Simulation summary

## Ge at the Σ5 (310)[001] symmetric tilt grain boundary in fcc Rh, one solute atom per 0.91 nm²
r2SCAN results
remark: not checked against measurements
solute segregation energy at the as-cleaved fracture surface, no redistribution to more stable sites, relative to a substitutional site in bulk Rh (negative means attraction to the surface): -1.50 eV